Calculated properties

At the hybrid DFT (HSE06) level, a Ba2F6Mg(100) slab in I4/mmm, No. 139 (8.0 Å film) shows a calculated minimum direct band gap of 7.695 eV.
At the hybrid DFT (HSE06) level, Si_Sn^× (next to 2 C) in C6GeSi5Sn2 in P1, No. 1 (28-atom cell) shows a N(E) within ~0.4 eV of E_F of 0.089 states/eV per atom.
According to hybrid DFT (HSE06), the (010) surface of ScAlO3 (scandium orthoaluminate) in P2_1/m, No. 11 (9.7 Å film) has a surface energy of 1.58 J/m^2.
According to DFT (r2SCAN), Ga4La3Pd2Pt2 in Immm, No. 71 has a formation energy per atom of -1.00 eV atom⁻¹.
At the hybrid DFT (HSE06) level, the (001) surface of InTaO4 (indium orthotantalate) in C2/m, No. 12 (19.9 Å film) shows a surface energy of 1.12 J/m^2.
According to DFT-PBEsol, a (100)-oriented film of PdTi (about 11 Å thick, with Pt for the outermost Pd) has a N(E) within ~0.2 eV of E_F of 1.170 states/eV per atom.
At the DFT (LDA) level, Te_As in Al6AsN3P2 in Pm, No. 6 (1 in 4) (remark: doubtful: it includes the strain energy of another functional's geometry) shows an energy of substitution of 1.17 eV.
At the hybrid DFT (HSE06) level, As8CrReRh6 in Cm, No. 8 (remark: doubtful: it includes the strain energy of another functional's geometry) shows a formation energy per atom of -0.55 eV atom⁻¹.
At the DFT (r2SCAN) level, Sr_Gd^× in double perovskite GdO6RuSr2 (40-atom cell, from the pure elements) (remark: not the ground state) shows a formation enthalpy of 3.62 eV.
According to HISS, F5KRb4 in I4/m, No. 87 has a calculated minimum direct band gap of 8.682 eV.
At the hybrid DFT (HSE06) level, an AsFSrZn(100) slab in P4/nmm, No. 129 (4.1 Å film) shows a nearest-neighbor distance averaged over all atoms of 2.416 Å, a height difference between the highest and lowest nuclei in the film of 2.900 Å and a shortest interatomic distance of 2.385 Å.
At the DFT-PBEsol level, a Sn2SrZn2(010) slab in P2_1/m, No. 11 (4.5 Å film) (remark: doubtful) shows a N(E) within ~0.2 eV of E_F of 0.198 states/eV per atom.